{"compound": "monoclinic YNaAs2O7", "space_group": "C2, monoclinic", "method": "PBEsol", "remark": "doubtful", "hole mass (harmonic mean over directions) [m_e]": 3.974}
{"compound": "Cs2RbKF4", "space_group": "P2/m", "method": "r²SCAN", "remark": "doubtful", "hole mass (harmonic mean over directions) [m_e]": 2.579}
{"compound": "trigonal Zn3Hg2Cd3S8", "space_group": "P3m1, trigonal", "method": "r²SCAN", "hole mass (harmonic mean over directions) [m_e]": 0.407}
{"compound": "monoclinic Cd2SrK2S4", "space_group": "C2/m, monoclinic", "method": "SG4", "remark": "doubtful", "hole mass (harmonic mean over directions) [m_e]": 0.976}
{"compound": "NaCa2PO", "space_group": "P4/mmm", "method": "mBEEF", "hole mass (harmonic mean over directions) [m_e]": 0.328}
{"compound": "rhombohedral SnMg4Se2Te3", "space_group": "R3m, rhombohedral", "method": "r²SCAN", "hole mass (harmonic mean over directions) [m_e]": 0.489}
{"compound": "wurtzite-kesterite SnZnAg2S4", "method": "PBEsol", "hole mass (harmonic mean over directions) [m_e]": 0.246, "shear modulus (Hill average) [GPa]": 18.84, "Young's modulus (Hill average) [GPa]": 51.54, "Poisson's ratio (Hill average)": 0.368, "longitudinal speed of sound in a polycrystal [km/s]": 4.287}
{"compound": "tetragonal AlAgSiS4", "space_group": "I-4, tetragonal", "method": "PBEsol", "hole mass (harmonic mean over directions) [m_e]": 1.015, "shear modulus (Hill average) [GPa]": 23.56, "Young's modulus (Hill average) [GPa]": 59.65, "elastic constant C11 [GPa]": 63.19, "elastic constant C12 [GPa]": 25.90}
{"compound": "rhombohedral LaLiNCl", "space_group": "R3m, rhombohedral", "method": "PBEsol", "remark": "doubtful", "hole mass (harmonic mean over directions) [m_e]": 1.473}
{"compound": "hexagonal ScFrTe2", "space_group": "P6_3/mmc, hexagonal", "method": "SG4", "hole mass (harmonic mean over directions) [m_e]": 0.319, "shear modulus (Hill average) [GPa]": 18.10, "Young's modulus (Hill average) [GPa]": 45.60, "elastic constant C11 [GPa]": 49.25, "elastic constant C12 [GPa]": 19.78}
{"compound": "half-Heusler CaLiP", "method": "LDA", "remark": "doubtful", "hole mass (harmonic mean over directions) [m_e]": 2.292}
{"compound": "trigonal FeInCaF6", "space_group": "P3m1, trigonal", "method": "r²SCAN", "hole mass (harmonic mean over directions) [m_e]": 1.876, "largest spin moment on one atom [μB]": 4.115}
{"compound": "monoclinic Cd2K2STe2", "space_group": "C2/m, monoclinic", "method": "TASK", "hole mass (harmonic mean over directions) [m_e]": 0.682}
{"compound": "tetragonal Zn2Be2STe3", "space_group": "P-4m2, tetragonal", "method": "PBEsol", "hole mass (harmonic mean over directions) [m_e]": 0.271, "shear modulus (Hill average) [GPa]": 31.67, "Young's modulus (Hill average) [GPa]": 81.04, "elastic constant C11 [GPa]": 109.9, "elastic constant C12 [GPa]": 28.27}
{"compound": "monoclinic GaInCu2O4", "space_group": "P2/m, monoclinic", "method": "r²SCAN", "remark": "doubtful", "hole mass (harmonic mean over directions) [m_e]": 1.188}
{"compound": "rhombohedral SnRbP", "space_group": "R3m, rhombohedral", "method": "MVS", "hole mass (harmonic mean over directions) [m_e]": 0.455}
{"compound": "SnZrI4Cl2", "space_group": "P-1", "method": "HSE06", "hole mass (harmonic mean over directions) [m_e]": 0.670, "shear modulus (Hill average) [GPa]": 7.77, "Young's modulus (Hill average) [GPa]": 18.92, "highest zone-centre vibration of the computed cell [cm⁻¹]": 268.6, "energy of mixing from SnZrCl6 and SnZrI6 in the R-3 structure [meV/atom]": 16.76, "Poisson's ratio (Hill average)": 0.217}
{"compound": "orthorhombic Ga2PbS2Se2", "space_group": "Cccm, orthorhombic", "method": "r²SCAN", "hole mass (harmonic mean over directions) [m_e]": 0.560}
{"compound": "Fr2CaCl4", "space_group": "I4/mmm", "method": "MS0", "remark": "doubtful", "hole mass (harmonic mean over directions) [m_e]": 3.281}
{"compound": "orthorhombic HfSr2Se4", "space_group": "Pbam, orthorhombic", "method": "r²SCAN", "hole mass (harmonic mean over directions) [m_e]": 0.501}
{"compound": "trigonal HgPb2SSe2", "space_group": "P3m1, trigonal", "method": "LDA", "hole mass (harmonic mean over directions) [m_e]": 0.543}
{"compound": "Cs2CaTe2", "space_group": "Ibam", "method": "LMBJ", "hole mass (harmonic mean over directions) [m_e]": 1.458}
{"compound": "CaAl2Se4", "space_group": "I-4", "method": "LDA", "hole mass (harmonic mean over directions) [m_e]": 0.922}
{"compound": "tetragonal Zn2CdSSe2", "space_group": "I-4m2, tetragonal", "method": "PBEsol", "hole mass (harmonic mean over directions) [m_e]": 0.230, "shear modulus (Hill average) [GPa]": 23.69, "Young's modulus (Hill average) [GPa]": 63.33, "elastic constant C11 [GPa]": 103.0, "elastic constant C12 [GPa]": 34.18}
{"compound": "triclinic AlPO2S2", "space_group": "P1, triclinic", "method": "MS2", "hole mass (harmonic mean over directions) [m_e]": 1.510}
{"compound": "monoclinic La2Si2O7", "space_group": "C2/m, monoclinic", "method": "HSE06", "remark": "doubtful", "hole mass (harmonic mean over directions) [m_e]": 2.166}
{"compound": "tetragonal CdKCl2Br", "space_group": "P4/mmm, tetragonal", "method": "PBEsol", "remark": "doubtful", "hole mass (harmonic mean over directions) [m_e]": 0.504}
{"compound": "monoclinic Sc4Se5S", "space_group": "Pm, monoclinic", "method": "r²SCAN", "hole mass (harmonic mean over directions) [m_e]": 0.597, "highest zone-centre vibration of the computed cell [cm⁻¹]": 335.6, "energy of mixing from Sc2Se3 and Sc2S3 in the P21/m structure [meV/atom]": -0.556}
{"compound": "monoclinic SrAsH", "space_group": "P2_1/m, monoclinic", "method": "PBEsol+SOC", "remark": "doubtful: the gap is so narrow that the bands may be inverted", "hole mass (harmonic mean over directions) [m_e]": 0.220}
{"compound": "hexagonal GaY2Lu3N6", "space_group": "P-6m2, hexagonal", "method": "SCAN", "hole mass (harmonic mean over directions) [m_e]": 0.324}
{"compound": "rhombohedral GeCdZn5Se7", "space_group": "R3m, rhombohedral", "method": "r²SCAN", "hole mass (harmonic mean over directions) [m_e]": 0.471}
{"compound": "rhombohedral SrTlSCl", "space_group": "R3m, rhombohedral", "method": "PBEsol", "hole mass (harmonic mean over directions) [m_e]": 0.747, "shear modulus (Hill average) [GPa]": 10.81, "Young's modulus (Hill average) [GPa]": 27.73, "elastic constant C11 [GPa]": 47.69, "elastic constant C12 [GPa]": 15.09}